First-principles data

* W (110), bare, reaction HfCp(NMe2)3 → Hf(C5H5)(NMe2)2* + NMe2* (HfCp(NMe2)3 = (cyclopentadienyl)tris(dimethylamido)hafnium) at a full inhibitor layer of pyridine (bound by pyridine → C5H4N* + ½ H2; 4.7 per nm²), supercell area of 1.48 nm²: rev-vdW-DF2//r2SCAN+rVV10 (remark: not checked against measurements; from a constrained structure, not a true saddle) E$_{TS}$ relative to the separated reactants 5.07 eV, transition-state energy relative to the adsorbed state 5.67 eV, shift of the transition-state energy by the inhibitor, inhibited less uninhibited surface, each at its best site 7.45 eV